Computed values

## rearranged form of bare C54-TiSi2(001), after adsorbing 11.5 Cl per nm², 1.57 nm² cell
r2SCAN+rVV10 results
remark: a rebuilt layer, which a real surface needn't reach; from a provisional projection
mean ICOHP of the intact back bonds to Si, Ti before the modification (surface Si bonded to 1 Cl of the added atoms): -3.22 eV
mean ICOHP of the intact back bonds to Si, Ti after the modification (surface Si bonded to 1 Cl of the added atoms): -2.46 eV